Within r²SCAN, ThCo2Ga3 in P6/mmm is found to have an ω$_p$,mid/ω$_p$,max (principal values) of 1, an α$_{sol}$ (flat surface) of 46 %, a daylight transmittance at a film thickness of 200 nm of 0.00 %, a −ε$_1$/ε$_2$ at 555 nm of 0.02, a reflectivity at 555 nm of 49 % and an absolute reflectance anisotropy between polarizations at 555 nm of 9 points.
PrCu2Si2 in I4/mmm, no. 139 was studied in r²SCAN, where its ω$_p$,mid/ω$_p$,max (principal values) equals 0.98, its α$_{sol}$ (flat surface) equals 46 %, its daylight transmittance at a film thickness of 10 nm equals 27 %, its −ε$_1$/ε$_2$ at 633 nm equals 0.00, its reflectivity at 633 nm equals 53 % and its absolute reflectance anisotropy between polarizations at 633 nm equals 1 points.
Within r²SCAN, MnGaGe in No. 129 is found to have an ω$_p$,mid/ω$_p$,max (principal values) of 1, an α$_{sol}$ (flat surface) of 43 %, a daylight transmittance at a film thickness of 10 nm of 23 %, a −ε$_1$/ε$_2$ at 633 nm of 0.00, a reflectivity at 633 nm of 52 % and an absolute reflectance anisotropy between polarizations at 633 nm of 6 points.
Within r²SCAN, Sc$_6$Mg$_2$N in No. 225 is found to have an ω$_p$,mid/ω$_p$,max (principal values) of 1, an α$_{sol}$ (flat surface) of 44 %, a daylight transmittance at a film thickness of 10 nm of 41 %, a −ε$_1$/ε$_2$ at 633 nm of 0.48, a reflectivity at 633 nm of 60 % and an absolute reflectance anisotropy between polarizations at 633 nm of 0 points.